DFT results

compound  case  functional  remark  avg. bond length (stretching bonds) [Å]
amorphous SiO2 slab bearing 4.1 OH per square nanometer of surface  band of the Si-O stretch of OH bonded to Si (mixed with the bend of OH bonded to Si; motion of the slab's own bonds; the higher in wavenumber of 2 such; one mode per cell) at the reacting site after the step O-H* + O-MoCl4* → (O)2MoCl3* + HCl (earlier: MoCl5 binds at O-H and loses Cl as HCl), lateral cell size 1.5 nm²  rev-vdW-DF2  one small patch, and a learned potential made the glass; another conformer than in r2SCAN+rVV10; the product may have lower forms  1.610